DFT results

## the reaction CH3CH(CH3)OH* → CH3C(CH3)OH* + H* on Ir(111) precovered with 7.8 Cl per nm², 1.03 nm² cell
optB88-vdW//rev-vdW-DF2 results
remark: the same calculation in rev-vdW-DF2 missed its lab check on clean surfaces' barriers; the layer rearranges into a higher form than its reference, and a lower one may exist; the barrier may be too high, as the path starts above the reactants' lowest state; the search may have missed a lower arrangement of the layer; the barrier may be too low, as DFT didn't follow the whole path
activation barrier from the adsorbed reactant: 0.74 eV

## reaction Rh(EtCp)(CO)2* → Rh(EtCp)(CO)* + CO* on Rh(111) precovered with 10.2 H per nm², periodic surface cell of 1.57 square nanometres
r²SCAN+rVV10//rev-vdW-DF2 results
remark: the same calculation in rev-vdW-DF2 missed its lab check on clean surfaces' barriers; the slab's lower magnetic state isn't used
activation barrier from the adsorbed reactant: 0.00 eV
energy of the transition state relative to the gas-phase reactant: -3.62 eV
energy of the transition state less that on the clean surface, both relative to the gas: 0.25 eV

## reaction Ru(C2H5)Cp(CO)2* → RuCp(CO)2* + C2H5* on Ru(10-15) precovered with 8.9 O per nm², periodic surface cell of 1.69 square nanometres
optB88-vdW//rev-vdW-DF2 results
remark: the same calculation in rev-vdW-DF2 missed its lab check on clean surfaces' barriers; the layer rearranges into a higher form than its reference, and a lower one may exist; the layer has a lower arrangement that the search missed; the program warned about an electronic state; the search may have missed a lower arrangement of the layer
activation barrier from the adsorbed reactant: 1.15 eV